{"formula": "a-InGaZnO4 at a low density of 5.53 g/cm³", "case": "O atom (bonded to 1 In, 1 Ga and 2 Zn; 2.57 Å from the defect) at an O vacancy (charge 0; the missing O was bonded to 3 In and 1 Zn; nearest metals In at 1.7 Å, Zn at 2.0 Å, In at 2.5 Å, In at 2.9 Å and In at 2.9 Å)", "xc": "HSE06 on r2SCAN geometries", "remark": "such values missed their lab check; a learned potential made the glass", "¹⁷O quadrupole coupling C_Q (eQV_zz/h) [MHz]": -3.18}